compound; space group; method; result
CoTiW2S6; P63; r²SCAN+rVV10; "maximum atomic magnetic moment μ_max 2.13 Bohr magnetons; net magnetization 0.00 T; magnitude of the spin polarisation of the Fermi-level density of states 0.00 %; lowest energy among non-FM spin configurations, referenced to FM -25 meV per magnetic atom"
V3Mn2Fe; Cmmm; r2SCAN; "maximum atomic magnetic moment μ_max 2.89 Bohr magnetons; net magnetization 0.16 T; magnitude of the spin polarisation of the Fermi-level density of states 26 %"
CdFe₂Te₄; I4̄2m, no. 121; HSE06; theoretical bandgap 1.04 eV
cesium antimony bromide (Cs₃Sb₂Br₉); P3̄m1, no. 164; G0W0 with the Wannier-Mott model (from r²SCAN); energy of the lowest-lying direct excitonic state at the G₀W₀+BSE level 3.00 eV